When a sheet of InSbSeTe<sub>2</sub> [R3m, No. 160] (1L) is calculated with r2SCAN+D3(BJ) (remark: doubtful), the electron affinity (EA) is 4.9 eV. When the Al<sub>2</sub>GaAs<sub>3</sub> (11-20) surface [P3m1, No. 156] (d<sub>slab</sub> = 8.0 Å) is calculated with r²SCAN, the electron affinity (EA) is 4.1 eV.